Computed values

We ran ωB97M-V//ωB97X-D3(BJ) on the vapor-phase elimination of atomic H from MgH(NH$_{2}$) to give Mg(NH$_{2}$) (remark: not checked against measurements) and found that its bond strength (BDE, 0 K) is 3.10 eV. We ran PBEsol ΔSCF on r2SCAN+rVV10 geometries on a surface Hf atom (bonded to 6 O, and to F of the adsorbate; 3.3 Å below the adsorbate-free surface's top heavy atom) beside intact adsorbed BF3 on amorphous HfO$_{2}$ with 6.7 OH groups/nm² (coverage 0.84 per nm²) (remark: its lab check passed, but had no case like this; one small patch, and a learned potential made the glass; its calibration, in a metal, may not carry over; a bond of the surface opens; less sure for a transition metal in a compound) and found that its Hf 4f7/2 core ionization energy (relative to the vacuum level of the surface with no adsorbate, calibrated using one experimental peak) is 20.57 eV. We ran rev-vdW-DF2 on CNH2 adsorbed on Co(0001) and found that its net QTAIM charge on the adsorbate is -0.29 e, its Δφ on adsorption at 0.85 nm² per adsorbate is -0.96 eV and its upper end of the adsorbate's harmonic vibrational spectrum is 3520 1/cm. We ran r2SCAN+rVV10 on the reaction Hf(NMe2)4 → C8H23HfN4* + H* (by C-H scission; Hf(NMe2)4 = tetrakis(dimethylamido)hafnium) on bare CoSi2(111), ending in a Si-Co-Si trilayer (1.10 nm² cell) (remark: not checked against measurements) and found that its adsorbed-product state energy with respect to the isolated reactants is -2.96 eV. We ran transition-state theory on rev-vdW-DF2//r2SCAN+rVV10 on acetone adsorbed on clean (111) facet of Cu (0.88 nm² cell) (remark: this method missed its lab check on desorption) and found that its Arrhenius activation energy of molecular desorption at 250 °C is 0.32 eV, its log10 k$_{des}$ (k$_{des}$ in s⁻¹) for desorption of the intact molecule at 150 °C is 11.8, its log10 k$_{des}$ (k$_{des}$ in s⁻¹) for desorption of the intact molecule at 250 °C is 12.6 and its log10 k$_{des}$ (k$_{des}$ in s⁻¹) for desorption of the intact molecule at 350 °C is 13.1. We ran r2SCAN with spin–orbit coupling + Boltzmann transport with a constant relaxation time on hexagonal Cu$_{2}$La [P6/mmm] (r2SCAN structure) (remark: the same calculation in r2SCAN missed its lab check on Hall coefficients for a constant mean free path; the mean Hall coefficient's sign depends on the scattering that is assumed) and found that its low-field Hall coefficient R$_{0}$ for H ∥ a at T = 295 K is -0.869 ×10⁻¹⁰ m³/C, its ordinary Hall coefficient R$_{0}$ in the low-field limit (T = 295 K, H ∥ c, negative for electrons) is -1.19 ×10⁻¹⁰ m³/C and its ordinary Hall effect (OHE) coefficient averaged over orientations at 295 K (weak field, negative for electrons) is -0.977 ×10⁻¹⁰ m³/C. When Y on Ga's site in α-Ga2O3 [R-3c] (neutral) is calculated with r2SCAN meta-GGA, the distance of the yttrium atom from its nominal lattice position is 0.20 angstrom. We ran r2SCAN+rVV10//rev-vdW-DF2 on P(CH$_{3}$)$_{3}$ adspecies on the Al termination of CuAl$_{2}$(001) (theta phase) (remark: the same calculation in rev-vdW-DF2 missed its lab check on binding energies) and found that its harmonic Gibbs free energy of adsorption at 10 Pa and 200 °C is -0.09 eV, its harmonic Gibbs free energy of adsorption at 10 Pa and 300 °C is 0.15 eV and its harmonic Gibbs free energy of adsorption at 10 Pa and 400 °C is 0.39 eV. We ran LAK on r2SCAN geometries on an In atom (bonded to 5 O at 2.04 to 2.28 Å) in amorphous In-Ga-Zn oxide (In:Ga:Zn = 2:2:1) (defect-free, quenched sample 2) (remark: such values missed their lab check, which had only other elements; a learned potential made the glass) and found that its C_Q(¹¹⁵In) is -162 MHz. When the reaction O-H* + MoCp2H2 → O-MoH(C5H5)2* + H2 (MoCp2H2 = bis(cyclopentadienyl)dihydridomolybdenum) on amorphous SiO$_{2}$ with 4.1 OH/nm² (1.45 nm² cell, gas at 10 Pa) is calculated with transition-state theory on r2SCAN+rVV10 (remark: this method missed its lab check on sticking probabilities; a higher saddle may lie on the way; one patch of a glass that a learned potential made; the adsorbed and transition states count from slightly different forms of the surface; the reference surface relaxed to a lower form; the slab has a lower form; the surface rearranged as it relaxed), the log10(r$_{net}$ / s⁻¹) per site at 150 °C, competing reactions neglected is -3.8, the log10(r$_{net}$ / s⁻¹) per site at 250 °C, competing reactions neglected is -2.7, the log10(r$_{net}$ / s⁻¹) per site at 350 °C, competing reactions neglected is -2.3 and the log10(r$_{net}$ / s⁻¹) per site at 450 °C, competing reactions neglected is -2.0. When the electron-induced cleavage of a free Ti(OH)$_{3}$ molecule into neutral Ti(OH)$_{2}$, the OH⁺ fragment ion and 2 outgoing electrons is calculated with r2SCAN-D4//ωB97X-D3(BJ) (remark: not checked against measurements), the thermodynamic threshold energy at 0 K is 18.10 eV. We ran r2SCAN+rVV10 on Al_3/graphene (lowest form found, unreacted with the surface) (remark: this method missed its lab check) and found that its cluster binding energy per atom vs. separated adatoms on the surface (positive = bound) is 0.51 eV, its E_(N−1) + E$_{1}$ − E$_{N}$ (adsorbed clusters and isolated adatom) is 1.30 eV, its energy per metal atom referenced to the bulk phase of the metal is 2.22 eV and its mean adsorption energy per atom relative to free atoms (positive = exothermic) is 1.52 eV. We ran ωB97M-V//ωB97X-D3(BJ) on the gas-phase dissociative electron attachment e⁻ + HfCp2Br → HfCp2⁻ + Br (remark: not checked against measurements) and found that its thermodynamic threshold energy at 0 K is 4.71 eV. We ran ωB97M-V//ωB97X-D3(BJ) on the F⁻ + Ga(OH) dissociation channel of isolated GaF(OH)⁻ (remark: not checked against measurements) and found that its ΔE$_{diss}$(0 K) is 2.31 eV. When tetragonal (P42/nmc) ZrO2 with Lu on 6.25% of the cation sites and compensating vacancies on 1.56% of the O sites (clamped to the polar phase's (111) plane at 0% biaxial strain, in its own lowest orientation, one quasi-random Zr30Lu2O63 cell) is calculated with r2SCAN+rVV10 (remark: this method missed its lab check), the mean static k value at fixed strain is 40.8, the out-of-plane static permittivity at fixed strain, fourfold axis about 55° from the film normal is 39.6, the lowest principal static dielectric constant at constant strain is 20.2, the intermediate principal value of the clamped static dielectric tensor is 50.7 and the largest principal static dielectric constant at fixed strain is 51.4. When AlN, layered hexagonal, buckling suppressed by constraint, Sc dopant on 33.3% of cation sites (clamped to the wurtzite phase's (0001) plane at 0% biaxial strain, one quasi-random Al32Sc16N48 cell) is calculated with r2SCAN+rVV10 (remark: not checked against measurements), the total energy difference with respect to the wurtzite-phase film is 228.8 meV per formula unit.